Relaxed structures from a DFT study of H on As's site in Al4Sb3As (P-43m)

They can include metastable forms and reference structures, such as a clean host or a free molecule. Learned potentials proposed many of the starting structures, and made any amorphous part.

A periodic cell (Al24As5HSb18, charge +2), relaxed in r2SCAN+rVV10 with forces of up to 0.16 eV/Å left:
48
Lattice="-6.0351 -6.0351 6.0351 -6.0351 6.0351 6.0351 -6.0351 0 -12.0703" pbc="T T T"
Al -7.493 1.453 -7.444
Sb -8.977 -2.967 -6.114
Sb -9.077 3.058 -6.062
As -6.044 0.034 -6.029
Al -7.452 -1.416 -4.578
Al -10.588 1.445 -4.623
Al -4.597 1.469 -4.603
Al -10.191 -4.181 -4.181
Sb -3.06 -0.078 -3.081
Sb -12.125 -2.969 -2.969
Sb -6.034 -3.016 -3.016
Sb -15.079 -0.008 -3.012
Sb -9.061 -0.002 -3.031
Sb -11.988 2.97 -2.964
Al -7.509 1.469 -1.479
Al -10.614 -1.412 -1.413
Al -4.649 -1.414 -1.437
Al -13.474 1.377 -1.435
Al -10.643 4.626 -1.393
Sb -9.049 -3.019 -0.007
As -12.048 0.002 0.049
As -6.073 0.03 -0.026
Sb -9.066 3.019 -0.009
Al -13.491 -1.475 1.424
Al -7.496 -1.421 1.414
Al -4.637 1.431 1.42
Al -7.46 4.548 1.418
Al -10.602 1.461 1.47
Sb -5.957 -2.968 2.948
Sb -12.065 -3.017 3.018
Sb -9.044 -0.006 3.022
Sb -6.014 3.023 3.008
Sb -15.023 -0.07 3.075
Sb -3.075 0.053 3.06
Al -7.852 -4.217 4.177
Al -7.45 1.438 4.549
Al -10.641 -1.426 4.579
Al -4.637 -1.409 4.639
Al -13.485 1.456 4.617
Sb -9.1 2.975 5.948
As -12.079 -0.013 6.043
Sb -9.086 -2.983 6.087
As -6.053 0.029 6.051
Al -7.473 -1.408 7.474
Al -10.61 1.387 7.458
Al -7.891 4.156 7.89
Al -10.661 -1.402 10.616
H -11.623 -0.441 11.488

A periodic cell (Al24As5HSb18), relaxed in r2SCAN+rVV10:
48
Lattice="-6.0351 -6.0351 6.0351 -6.0351 6.0351 6.0351 -6.0351 0 -12.0703" pbc="T T T"
Al -7.407 1.448 -7.6
Al -10.652 -1.518 -7.441
Sb -8.948 -3.043 -6.105
As -6.004 -0.006 -6.095
Sb -8.927 3.03 -6.109
As -12.059 0.001 -6.033
Al -10.429 -5.001 -5.036
Al -10.558 1.497 -4.676
Al -13.427 -1.514 -4.575
Al -7.453 -1.443 -4.631
Al -4.584 1.441 -4.62
Sb -11.891 -3.282 -3.304
Sb -12.028 3.213 -3.252
Sb -9.034 0.016 -3.069
Sb -3.102 -0.067 -3.027
Sb -14.968 -0.023 -3.018
Al -10.587 -1.564 -1.605
Al -13.389 1.548 -1.609
Al -10.56 4.618 -1.521
Al -4.673 -1.465 -1.422
Al -7.469 1.419 -1.43
Al -16.485 -1.033 -1.055
As -12.003 -0.025 -0.141
Sb -9.032 -3.035 -0.023
H -1.383 -0.012 0.04
Sb -9.032 3.023 -0.019
As -6.054 0.007 0.111
Al -1.701 -1.317 1.323
Al -13.4 -1.477 1.409
Al -10.591 1.406 1.386
Al -7.485 -1.535 1.535
Al -7.468 4.562 1.504
Al -4.699 1.576 1.618
Sb -12.015 -3.042 3.033
Sb -14.977 -0.023 2.956
Sb -9.019 0.019 3.035
Sb -12.068 2.99 2.974
Sb -3.128 0.02 3.064
Sb -6.11 -3.207 3.205
Sb -5.978 3.279 3.302
Al -10.611 -1.429 4.601
Al -13.489 1.437 4.573
Al -7.465 1.501 4.62
Al -7.743 -4.742 4.763
Sb -9.171 2.968 6.048
Sb -9.13 -2.99 6.138
As -12.081 -0.019 6.064
Al -10.64 1.373 7.579

A periodic cell (Al24As5HSb18, charge -2), relaxed in r2SCAN+rVV10 with forces of up to 0.11 eV/Å left:
48
Lattice="-6.0351 -6.0351 6.0351 -6.0351 6.0351 6.0351 -6.0351 0 -12.0703" pbc="T T T"
Al -7.232 -1.223 -10.488
Sb -9.076 -0.035 -8.974
Al -7.434 1.442 -7.513
Al -10.587 -1.502 -7.413
As -6.054 -0.085 -6.042
As -12.057 -0.016 -6.022
Sb -8.973 2.961 -6.023
Sb -9.256 -3.269 -5.938
Al -11.256 -5.61 -5.216
Al -7.582 -1.583 -4.65
Al -10.607 1.441 -4.572
Al -4.622 1.396 -4.604
Al -13.443 -1.498 -4.548
Sb -11.977 -3.286 -3.243
Sb -9.054 -0.063 -3.016
Sb -15.017 -0.026 -3.05
Sb -3.015 -0.005 -3.014
Sb -6.011 3.001 -2.996
Sb -12.05 2.967 -2.938
Al -10.703 -1.58 -1.563
Al -7.477 1.418 -1.454
Al -4.544 -1.474 -1.4
Al -13.549 1.452 -1.406
Al -10.546 4.548 -1.435
Al -16.5 -1.212 -1.182
Sb -9.088 -3.033 -0.02
As -12.08 -0.075 -0.022
As -6.011 0.027 0.015
Sb -8.994 2.989 0.056
Al -7.496 -1.423 1.411
Al -10.634 1.397 1.433
Al -13.526 -1.474 1.502
Al -7.41 4.577 1.509
Al -4.586 1.474 1.554
Sb -6.008 -2.957 2.95
Sb -15.225 0.002 2.886
Sb -12.068 3.001 3.026
Sb -9.027 0.025 3.051
Sb -5.92 3.154 3.191
Al -7.588 -4.378 4.489
Al -13.614 1.407 4.505
Al -10.642 -1.416 4.613
Al -7.443 1.508 4.635
H -6.52 -5.079 5.509
As -12.096 0.041 6.024
Sb -9.111 -2.958 6.089
Sb -8.908 3.14 6.15
Al -10.556 1.467 7.467

A periodic cell (Al24As5HSb18, charge -1, atomic moments summing to 0.3 μB), relaxed in r2SCAN+rVV10:
48
Lattice="-6.0351 -6.0351 6.0351 -6.0351 6.0351 6.0351 -6.0351 0 -12.0703" pbc="T T T"
Sb -9.032 -0.049 -9.025
Al -10.599 -1.506 -7.453
Al -7.445 1.423 -7.51
Sb -9.244 -3.257 -5.975
As -6.062 -0.094 -6.033
As -12.063 -0.033 -6.03
Sb -8.984 2.955 -6.009
Al -11.137 -5.38 -5.134
Al -7.572 -1.593 -4.617
Al -13.485 -1.503 -4.562
Al -10.604 1.407 -4.58
Al -4.617 1.382 -4.585
Al -13.259 4.72 -4.506
Sb -12.01 -3.282 -3.244
Sb -9.048 -0.068 -3.015
Sb -15.059 -0.038 -3.006
Sb -2.99 0.003 -2.985
Sb -12.015 2.964 -2.951
Sb -6.016 2.999 -3.006
Al -10.671 -1.596 -1.568
Al -7.477 1.427 -1.453
Al -4.548 -1.468 -1.408
Al -13.541 1.436 -1.424
Al -10.541 4.563 -1.431
Al -16.561 -1.275 -1.155
Sb -9.093 -3.054 -0.014
As -12.071 -0.087 -0.046
As -6.016 0.024 0.012
Sb -8.995 2.999 0.053
Al -7.509 -1.425 1.394
Al -10.626 1.394 1.416
Al -13.516 -1.472 1.49
Al -4.583 1.469 1.54
Al -7.416 4.584 1.511
Sb -6.023 -2.956 2.933
Sb -15.194 0.008 2.901
Sb -9.038 0.012 3.033
Sb -12.053 2.985 3.023
Sb -5.943 3.129 3.186
Al -7.581 -4.346 4.521
Al -13.596 1.416 4.521
Al -10.668 -1.4 4.596
Al -7.455 1.474 4.617
H -6.52 -4.949 5.626
As -12.098 0.044 6.034
Sb -9.152 -2.939 6.073
Sb -8.92 3.105 6.12
Al -10.567 1.458 7.482

A periodic cell (Al24As5HSb18, charge +1, atomic moments summing to 0.3 μB), relaxed in r2SCAN+rVV10 with forces of up to 0.15 eV/Å left:
48
Lattice="-6.0351 -6.0351 6.0351 -6.0351 6.0351 6.0351 -6.0351 0 -12.0703" pbc="T T T"
Al -7.512 1.399 -7.475
Sb -8.996 -2.982 -6.128
Sb -9.037 3.007 -6.054
As -6.033 0.002 -6.048
Al -7.473 -1.426 -4.594
Al -10.623 1.475 -4.595
Al -4.611 1.455 -4.6
Al -10.226 -4.231 -4.224
Sb -3.088 -0.09 -3.066
Sb -12.095 3.071 -3.08
Sb -12.133 -2.998 -2.984
Sb -6.061 -3.028 -3.024
Sb -15.055 -0.014 -3.039
Sb -9.075 -0.002 -3.034
Sb -6.043 3.009 -3.011
Al -16.612 -1.438 -1.46
Al -13.471 1.431 -1.504
Al -7.506 1.435 -1.455
Al -4.644 -1.474 -1.422
Al -10.62 -1.433 -1.429
Al -10.661 4.564 -1.44
H -17.483 -0.454 -0.531
Sb -9.058 -3.028 0
As -12.06 0.019 0.003
As -6.062 0 0.003
Sb -9.067 3.009 -0.009
Al -13.485 -1.471 1.405
Al -1.532 -1.397 1.415
Al -7.474 4.558 1.426
Al -7.498 -1.456 1.45
Al -10.616 1.449 1.461
Al -4.648 1.429 1.487
Sb -6.006 -3.036 3.019
Sb -9.055 -0.008 3.027
Sb -3.071 -0.014 3.033
Sb -6.045 3.037 3.041
Sb -15.031 -0.087 3.065
Al -7.814 -4.368 4.35
Al -10.646 -1.437 4.584
Al -4.64 -1.419 4.613
Al -13.501 1.44 4.613
Al -7.503 1.463 4.585
As -6.047 0.035 6.036
Sb -9.084 3.012 6.034
Sb -9.119 -2.988 6.116
As -12.075 -0.008 6.052
Al -7.459 -1.412 7.452
Al -10.607 1.412 7.482

A periodic cell (Al24As5HSb18, charge -4), relaxed in r2SCAN+rVV10 with forces of up to 0.14 eV/Å left:
48
Lattice="-6.0351 -6.0351 6.0351 -6.0351 6.0351 6.0351 -6.0351 0 -12.0703" pbc="T T T"
Al -7.217 -0.959 -10.865
Al -7.561 1.493 -7.504
As -6.083 -0.028 -6.06
Sb -9.163 3.126 -6.111
Sb -9.16 -3.195 -5.95
Al -11.056 -5.186 -4.976
Al -7.539 -1.535 -4.655
Al -4.573 1.372 -4.597
Al -10.644 1.488 -4.612
Sb -11.994 -3.174 -3.104
Sb -12.146 3.102 -3.113
Sb -15.071 -0.076 -3.031
Sb -9.072 -0.025 -3.049
Sb -2.959 0.03 -2.994
Sb -6.018 2.994 -3.036
Al -10.677 -1.515 -1.498
Al -4.523 -1.472 -1.473
Al -7.468 1.395 -1.461
Al -13.543 1.485 -1.505
Al -10.622 4.555 -1.492
Sb -9.049 -3.025 -0.007
As -12.091 -0.023 -0.023
As -6.005 -0.023 0.013
Sb -9.047 2.977 -0.01
Al -10.626 1.398 1.447
Al -13.576 -1.468 1.463
Al -7.418 -1.517 1.486
Al -4.557 1.489 1.496
Al -7.477 4.555 1.479
Sb -3.035 -0.073 3.026
Sb -15.142 0.034 2.981
Sb -9.024 -0.025 3.034
Sb -12.081 2.992 3.023
Sb -6.11 -3.178 3.093
Sb -5.958 3.103 3.104
Al -4.588 -1.557 4.584
Al -10.561 -1.531 4.641
Al -13.525 1.371 4.586
Al -7.456 1.486 4.603
Al -7.055 -5.189 4.972
Sb -8.94 -3.189 5.938
H -6.041 -4.337 6.035
As -12.018 -0.028 6.049
As -6.034 -0.046 6.031
Sb -8.939 3.121 6.103
Al -7.481 -1.553 7.479
Al -10.541 1.491 7.497
Al -10.894 -0.959 10.86

A periodic cell (Al24As5HSb18, charge -3, atomic moments summing to 0.4 μB), relaxed in r2SCAN+rVV10 with forces of up to 0.13 eV/Å left:
48
Lattice="-6.0351 -6.0351 6.0351 -6.0351 6.0351 6.0351 -6.0351 0 -12.0703" pbc="T T T"
Al -7.507 1.454 -7.534
As -6.048 -0.037 -6.055
Sb -9.085 3.063 -6.108
H -12.077 -4.307 -6.025
Sb -9.098 -3.139 -6.012
Al -10.895 -5.088 -5.093
Al -13.498 -1.547 -4.578
Al -7.52 -1.511 -4.636
Al -4.556 1.376 -4.571
Al -10.629 1.477 -4.626
Sb -12.134 3.145 -3.187
Sb -11.967 -3.204 -3.146
Sb -15.058 -0.073 -3.022
Sb -9.069 -0.019 -3.039
Sb -6.016 2.986 -3.025
Sb -2.962 0.012 -2.942
Al -13.508 1.507 -1.555
Al -10.664 -1.536 -1.515
Al -4.566 -1.48 -1.452
Al -10.618 4.558 -1.515
Al -7.472 1.397 -1.439
Al -16.778 -1.022 -1.128
As -12.08 -0.02 -0.059
Sb -9.051 -3.039 -0.005
Sb -9.052 2.993 -0.008
As -6.021 -0.021 0.051
Al -1.332 -1.03 1.12
Al -13.535 -1.481 1.442
Al -10.627 1.398 1.43
Al -7.434 -1.54 1.507
Al -4.591 1.512 1.543
Al -7.489 4.558 1.502
Sb -15.14 0.01 2.93
Sb -3.043 -0.07 3.013
Sb -9.03 -0.021 3.027
Sb -12.085 2.987 3.016
Sb -6.128 -3.208 3.137
Sb -5.971 3.147 3.172
Al -10.58 -1.511 4.626
Al -4.601 -1.547 4.569
Al -13.546 1.377 4.561
Al -7.47 1.476 4.612
Al -7.197 -5.093 5.082
Sb -8.997 -3.139 5.997
As -12.058 -0.039 6.045
As -6.034 -0.046 6.03
Sb -9.02 3.056 6.095
Al -10.594 1.448 7.523

A periodic cell (Al24As5HSb18, charge +2), relaxed in r2SCAN+rVV10:
48
Lattice="-6.0351 -6.0351 6.0351 -6.0351 6.0351 6.0351 -6.0351 0 -12.0703" pbc="T T T"
Al -7.446 1.463 -7.559
Sb -9.004 -3.005 -6.136
As -6.079 0.005 -6.089
Sb -8.979 3.018 -6.05
Al -10.437 -4.727 -4.773
Al -10.591 1.434 -4.668
Al -4.648 1.449 -4.66
Al -13.491 -1.459 -4.592
Al -7.491 -1.442 -4.612
Sb -12.011 -3.165 -3.216
Sb -6.034 -3.001 -3.052
Sb -3.118 -0.052 -3.092
Sb -15.039 0.048 -3.051
Sb -9.065 0.001 -3.063
Sb -11.949 3.029 -3.043
Al -10.63 -1.51 -1.561
Al -13.428 1.453 -1.49
Al -7.529 1.492 -1.498
Al -4.688 -1.383 -1.426
Al -10.597 4.649 -1.436
Al -16.484 -1.293 -1.326
As -12.041 -0.042 -0.062
Sb -9.088 -3.015 -0.037
H -16.99 -0.006 -0.038
As -6.109 0.082 -0.001
Sb -9.065 3.033 -0.005
Al -13.445 -1.464 1.431
Al -7.538 -1.406 1.392
Al -10.629 1.438 1.407
Al -7.484 4.585 1.44
Al -4.707 1.516 1.488
Al -1.929 -1.884 1.89
Sb -6.02 -2.967 2.948
Sb -12.041 -3.018 3.009
Sb -15.037 -0.038 2.983
Sb -9.057 0.032 3.01
Sb -3.137 0.074 3.062
Sb -6.024 3.19 3.162
Al -8.007 -4.115 4.134
Al -13.544 1.499 4.541
Al -10.678 -1.374 4.572
Al -4.66 -1.427 4.633
Al -7.481 1.479 4.572
As -12.161 0.015 6.005
As -6.084 0.025 6.036
Sb -9.169 2.979 5.971
Sb -9.171 -2.926 6.108
Al -10.69 1.375 7.449

A periodic cell (Al24As5HSb18, charge +1, atomic moments summing to 0.3 μB), relaxed in r2SCAN+rVV10 with forces of up to 0.10 eV/Å left:
48
Lattice="-6.0351 -6.0351 6.0351 -6.0351 6.0351 6.0351 -6.0351 0 -12.0703" pbc="T T T"
Al -7.511 1.429 -7.554
Sb -9.072 -3.045 -6.102
As -6.117 -0.026 -6.082
Sb -9.014 2.98 -6.018
Al -10.538 -4.805 -4.777
Al -13.496 -1.48 -4.594
Al -7.543 -1.467 -4.604
Al -10.66 1.446 -4.611
Al -4.691 1.423 -4.642
Sb -12.039 -3.196 -3.193
Sb -3.169 -0.085 -3.073
Sb -12.08 3.069 -3.076
Sb -6.08 -3.024 -3.039
Sb -9.107 -0.013 -3.038
Sb -6.047 2.991 -3.001
Al -10.674 -1.531 -1.537
Al -7.554 1.45 -1.453
Al -13.482 1.47 -1.497
Al -4.705 -1.451 -1.391
Al -10.653 4.584 -1.444
Al -16.481 -1.321 -1.328
H -16.961 -0.034 -0.086
As -12.092 -0.044 -0.059
Sb -9.126 -3.032 -0.007
As -6.122 0.044 0.038
Sb -9.1 3.01 0.02
Al -13.482 -1.48 1.444
Al -7.556 -1.449 1.44
Al -10.669 1.407 1.426
Al -1.596 -1.427 1.497
Al -7.511 4.575 1.456
Al -4.732 1.491 1.558
Sb -6.052 -3.026 3.004
Sb -15.088 -0.068 3
Sb -9.085 0.012 3.036
Sb -3.15 -0.003 3.055
Sb -6.064 3.183 3.193
Al -7.987 -4.237 4.258
Al -10.703 -1.405 4.595
Al -4.679 -1.448 4.639
Al -13.589 1.474 4.559
Al -7.545 1.494 4.617
As -12.177 0.009 6.022
As -6.106 0.022 6.04
Sb -9.213 -2.953 6.147
Sb -9.147 3.026 6.067
Al -10.687 1.389 7.464
Sb -9.009 0.022 9.006

A periodic cell (Al24As5HSb18, charge +1, atomic moments summing to 0.3 μB), relaxed in r2SCAN+rVV10:
48
Lattice="-6.0351 -6.0351 6.0351 -6.0351 6.0351 6.0351 -6.0351 0 -12.0703" pbc="T T T"
Al -7.547 1.473 -7.435
Sb -8.982 -2.984 -6.122
Sb -9.16 3.153 -6.084
As -6.024 0.06 -6.029
Al -7.451 -1.413 -4.607
Al -10.631 1.495 -4.616
Al -4.543 1.477 -4.575
Al -10.166 -4.163 -4.143
Sb -9.06 0.021 -3.061
Sb -12.095 3.079 -3.073
Sb -12.132 -2.971 -2.958
Sb -2.991 -0.052 -3.045
Sb -6.035 3.005 -3.024
Al -4.609 -1.443 -1.481
Al -13.457 1.417 -1.491
Al -7.479 1.419 -1.456
Al -10.587 -1.416 -1.432
Al -10.675 4.602 -1.441
Sb -9.082 3 -0.051
Sb -9.011 -3.027 -0.017
As -12.04 0.014 0.009
As -6.032 -0.026 0.007
Al -13.493 -1.455 1.407
Al -4.574 1.444 1.414
Al -7.502 4.556 1.378
Al -7.46 -1.493 1.478
Al -1.612 -1.422 1.478
Al -10.596 1.449 1.462
Sb -6.065 2.997 2.945
Sb -9.029 -0.021 3.017
Sb -12.077 3.013 2.998
Sb -6.017 -3.115 3.057
Sb -15.001 -0.067 3.094
Sb -3.088 0.025 3.074
Al -7.31 -4.885 4.6
Al -10.545 -1.528 4.577
Al -4.644 -1.456 4.595
Al -13.425 1.42 4.632
Al -7.471 1.446 4.572
Sb -8.923 -3.171 5.977
As -11.994 -0.066 6.04
As -6.032 0.017 6.03
Sb -9.066 3.029 5.978
Al -7.463 -1.474 7.397
Al -10.591 1.451 7.447
Sb -8.977 0.015 8.957
Al -10.681 -1.344 10.402
H -11.862 -0.107 10.917

A periodic cell (Al24As5HSb18), relaxed in r2SCAN+rVV10 with forces of up to 0.18 eV/Å left:
48
Lattice="-6.0351 -6.0351 6.0351 -6.0351 6.0351 6.0351 -6.0351 0 -12.0703" pbc="T T T"
Al -7.519 1.4 -7.467
Sb -8.974 -2.942 -6.135
Sb -9.044 3.056 -6.071
As -5.99 0.041 -6.02
Al -7.465 -1.383 -4.595
Al -10.655 1.541 -4.597
Al -4.554 1.472 -4.519
Al -10.16 -4.165 -4.182
Sb -12.171 3.274 -3.249
Sb -14.974 0.018 -3.111
Sb -12.131 -2.985 -2.985
Sb -6.082 -3.02 -3.024
Sb -9.087 0.047 -3.036
Sb -6.059 3.027 -2.991
Sb -3.025 -0.008 -2.929
Al -13.442 1.534 -1.589
Al -10.683 4.579 -1.477
Al -4.653 -1.469 -1.444
Al -10.608 -1.415 -1.425
Al -7.495 1.416 -1.398
Sb -9.045 -3.01 0.03
As -12.058 0.08 -0.039
Sb -9.081 3.037 -0.014
As -6.072 -0.057 0.082
Al -1.591 -1.015 1.112
Al -13.477 -1.429 1.393
Al -10.612 1.466 1.465
Al -4.66 1.478 1.492
Al -7.535 4.617 1.468
Al -7.473 -1.557 1.606
Sb -3.113 -0.005 3.042
Sb -6.1 3.042 3.033
Sb -14.999 -0.057 3.09
Sb -9.066 0.004 3.056
Sb -6.166 -3.271 3.3
Al -10.621 -1.46 4.628
Al -4.684 -1.472 4.57
Al -7.537 1.493 4.64
Al -13.468 1.445 4.664
Al -7.484 -5.088 5.098
Sb -9.07 -3.081 6.042
As -6.025 0.042 6.022
As -12.041 0.001 6.107
Sb -9.122 3.063 6.087
Al -7.467 -1.449 7.38
Al -10.65 1.491 7.584
Al -10.518 -1.43 10.464
H -11.417 -0.323 11.212

A periodic cell (Al24As5HSb18), relaxed in r2SCAN+rVV10 with forces of up to 0.17 eV/Å left:
48
Lattice="-6.0351 -6.0351 6.0351 -6.0351 6.0351 6.0351 -6.0351 0 -12.0703" pbc="T T T"
Al -7.383 1.45 -7.569
Al -10.66 -1.492 -7.426
Sb -8.993 -3.073 -6.08
As -6.034 -0.021 -6.065
Sb -8.931 3.01 -6.084
As -12.084 -0.019 -6
Al -10.477 -5.062 -5.017
Al -10.527 1.425 -4.68
Al -7.468 -1.483 -4.604
Al -4.603 1.434 -4.625
Al -13.478 -1.529 -4.549
Sb -11.908 -3.284 -3.296
Sb -15.011 -0.024 -2.981
Sb -9.025 -0.015 -3.04
Sb -3.089 -0.008 -3.046
Sb -11.904 3.023 -3.047
Al -10.612 -1.577 -1.593
Al -13.404 1.448 -1.492
Al -4.634 -1.393 -1.414
Al -7.477 1.447 -1.441
Al -10.526 4.641 -1.435
Al -16.511 -1.04 -0.987
As -12.008 -0.08 -0.062
Sb -9.051 -3.022 -0.015
Sb -9.02 3.015 0.03
As -6.058 0.051 0.082
Al -10.6 1.408 1.42
Al -13.428 -1.504 1.465
Al -7.495 -1.462 1.473
Al -7.465 4.558 1.548
Al -4.67 1.586 1.559
Al -1.854 -1.837 1.851
Sb -12.006 -3.042 3.048
Sb -14.989 -0.009 2.991
Sb -9.022 0.027 3.046
Sb -12.042 3.006 3.018
Sb -6.072 -3.056 3.06
Sb -3.112 0.054 3.086
Sb -5.935 3.26 3.305
Al -7.669 -4.549 4.581
Al -10.635 -1.396 4.616
Al -13.495 1.454 4.6
Al -7.422 1.481 4.606
H -6.874 -5.532 5.555
Sb -9.149 2.947 6.015
Sb -9.131 -2.959 6.08
As -12.112 -0.02 6.08
Al -10.653 1.368 7.556

A periodic cell (Al24As5HSb18, charge -1, atomic moments summing to 0.4 μB), relaxed in r2SCAN+rVV10 with forces of up to 0.11 eV/Å left:
48
Lattice="-6.0351 -6.0351 6.0351 -6.0351 6.0351 6.0351 -6.0351 0 -12.0703" pbc="T T T"
Al -7.199 -0.781 -10.814
Sb -9.067 -0.024 -9.02
Al -10.622 -1.532 -7.473
Al -7.59 1.492 -7.424
As -6.119 -0.03 -6.011
Sb -9.17 3.141 -6.037
Sb -9.235 -3.211 -5.942
Al -7.594 -1.533 -4.594
Al -4.625 1.419 -4.57
Al -10.704 1.521 -4.572
Al -10.933 -4.904 -4.493
Sb -12.177 3.199 -3.113
Sb -12.102 -3.044 -2.97
Sb -6.063 -3.034 -3.009
Sb -9.106 0.02 -3.042
Sb -3.009 -0.016 -3.017
Sb -6.064 3.013 -3.007
Al -4.568 -1.489 -1.461
Al -13.551 1.53 -1.485
Al -10.642 -1.441 -1.438
Al -7.495 1.398 -1.43
Al -10.66 4.557 -1.427
Sb -9.08 -3.022 0.028
As -6.047 -0.081 0.021
As -12.1 0.034 -0.017
Sb -9.068 2.992 0.006
Al -4.584 1.398 1.436
Al -7.485 4.601 1.417
Al -7.481 -1.531 1.549
Al -13.557 -1.409 1.467
Al -10.635 1.426 1.469
Sb -6.06 2.972 2.938
Sb -15.102 -0.001 3.097
Sb -9.049 0.003 3.064
Sb -6.079 -3.194 3.155
Al -10.591 -1.499 4.618
Al -13.508 1.441 4.633
Al -7.495 1.503 4.633
Al -7.333 -5.036 4.84
Sb -8.99 -3.143 5.991
As -6.009 -0.001 6.003
As -12 0.024 6.056
Sb -8.889 3.234 6.113
Al -7.432 -1.512 7.407
Al -10.531 1.558 7.471
Sb -8.931 0.02 8.917
Al -10.602 -1.392 10.356
H -11.744 -0.238 10.791

A periodic cell (Al24As5HSb18, charge -1, atomic moments summing to 0.4 μB), relaxed in r2SCAN+rVV10:
48
Lattice="-6.0351 -6.0351 6.0351 -6.0351 6.0351 6.0351 -6.0351 0 -12.0703" pbc="T T T"
Al -7.601 1.542 -7.466
As -6.097 0.032 -6.063
Sb -9.245 3.231 -6.131
Sb -9.118 -3.097 -6.025
H -11.716 -5.74 -4.819
Al -7.525 -1.469 -4.626
Al -4.587 1.45 -4.617
Al -10.656 1.538 -4.634
Al -10.588 -4.606 -4.348
Sb -12.152 3.187 -3.173
Sb -9.075 0.043 -3.081
Sb -3.001 -0.013 -3.077
Sb -12.088 -2.957 -2.952
Sb -6.043 -3.012 -3.038
Al -4.572 -1.444 -1.498
Al -7.472 1.423 -1.475
Al -13.53 1.508 -1.549
Al -10.67 4.591 -1.477
Al -10.604 -1.389 -1.441
Sb -9.082 2.993 -0.055
Sb -9.029 -3.008 -0.016
As -6.023 -0.025 0.002
As -12.082 0.061 -0.036
Al -1.322 -1.03 1.167
Al -13.549 -1.425 1.399
Al -4.546 1.46 1.421
Al -7.495 4.569 1.371
Al -7.443 -1.509 1.499
Al -10.616 1.444 1.45
Sb -6.035 3.03 2.946
Sb -12.071 -3.009 2.98
Sb -9.026 -0.005 3.017
Sb -3.016 -0.013 3.006
Sb -6.066 -3.187 3.097
Sb -14.989 -0.018 3.127
Al -10.507 -1.554 4.587
Al -4.607 -1.501 4.555
Al -13.42 1.436 4.639
Al -7.472 1.49 4.57
Al -7.164 -5.223 4.719
Sb -8.856 -3.243 5.927
As -11.956 -0.039 6.031
As -6.02 0.008 5.997
Sb -8.98 3.13 6.028
Al -7.467 -1.498 7.402
Al -10.54 1.506 7.455
Sb -9.018 -0.02 8.971
Al -10.935 -1.114 10.513

A periodic cell (Al24As5HSb18, charge -2), relaxed in r2SCAN+rVV10 with forces of up to 0.11 eV/Å left:
48
Lattice="-6.0351 -6.0351 6.0351 -6.0351 6.0351 6.0351 -6.0351 0 -12.0703" pbc="T T T"
Al -7.608 1.528 -7.463
Sb -9.246 3.224 -6.141
Sb -9.108 -3.074 -6.045
As -6.086 0.032 -6.048
H -11.678 -5.668 -4.936
Al -7.535 -1.46 -4.63
Al -4.567 1.43 -4.578
Al -10.685 1.554 -4.635
Al -10.567 -4.599 -4.395
Sb -12.204 3.226 -3.211
Sb -9.099 0.046 -3.078
Sb -12.093 -2.979 -2.971
Sb -6.069 -3.019 -3.041
Sb -2.98 -0.021 -3.015
Al -13.529 1.518 -1.573
Al -4.593 -1.465 -1.489
Al -7.483 1.408 -1.461
Al -10.696 4.58 -1.493
Al -10.628 -1.406 -1.444
Sb -9.11 2.981 -0.057
Sb -9.043 -3.007 0
As -6.038 -0.039 0.019
As -12.1 0.052 -0.038
Al -1.469 -0.983 1.108
Al -13.56 -1.444 1.404
Al -4.574 1.474 1.44
Al -7.53 4.546 1.4
Al -7.437 -1.538 1.537
Al -10.636 1.426 1.453
Sb -12.075 -3.02 2.994
Sb -9.047 -0.02 3.027
Sb -3.077 -0.021 3.046
Sb -6.038 3.04 2.978
Sb -15.007 -0.023 3.121
Sb -6.128 -3.247 3.174
Al -10.529 -1.557 4.628
Al -4.657 -1.509 4.556
Al -13.446 1.429 4.646
Al -7.502 1.496 4.584
Al -7.107 -5.43 4.904
Sb -8.881 -3.249 5.929
As -6.046 0.006 6.006
As -12.007 -0.055 6.05
Sb -9.07 3.068 6.056
Al -7.489 -1.507 7.394
Al -10.604 1.477 7.494
Sb -9.001 -0.03 8.958
Al -10.915 -1.054 10.525

A periodic cell (Al24As5HSb18, charge -2), relaxed in r2SCAN+rVV10:
48
Lattice="-6.0351 -6.0351 6.0351 -6.0351 6.0351 6.0351 -6.0351 0 -12.0703" pbc="T T T"
H -6.343 -0.193 -10.848
Al -7.531 -1.32 -10.463
Al -7.586 1.567 -7.501
As -6.118 0.041 -6.078
Sb -9.211 3.237 -6.131
Sb -9.087 -3.094 -5.999
Al -10.666 -5.062 -4.88
Al -10.617 1.519 -4.65
Al -4.621 1.454 -4.653
Al -7.514 -1.461 -4.631
Sb -11.999 -3.208 -3.188
Sb -9.079 0.017 -3.067
Sb -3.059 0.017 -3.12
Sb -6.036 -3.014 -3.032
Sb -12.079 3.021 -3.002
Al -10.65 -1.526 -1.558
Al -4.579 -1.399 -1.478
Al -13.524 1.434 -1.465
Al -7.496 1.435 -1.466
Al -10.636 4.609 -1.445
Sb -9.04 -3.001 -0.031
As -12.071 -0.06 -0.033
As -6.037 0.041 0.023
Sb -9.061 3.005 -0.004
Al -10.626 1.406 1.432
Al -13.545 -1.484 1.456
Al -7.467 -1.447 1.459
Al -4.605 1.566 1.498
Al -7.469 4.562 1.451
Sb -6.074 -3.085 3.021
Sb -12.053 -3.026 3.011
Sb -15.058 0 3.047
Sb -9.021 0.022 3.045
Sb -3.166 0.03 3.122
Sb -5.941 3.233 3.152
Al -7.226 -5.027 4.565
Al -10.53 -1.526 4.615
Al -4.658 -1.513 4.644
Al -13.475 1.423 4.602
Al -7.425 1.534 4.569
Sb -8.9 -3.208 5.944
As -11.997 -0.026 6.04
Sb -8.992 3.13 6.035
As -6.079 0.005 6.063
Al -7.5 -1.532 7.482
Al -10.542 1.496 7.472
Sb -9.06 -0.033 9.052
Al -10.944 -0.656 10.943
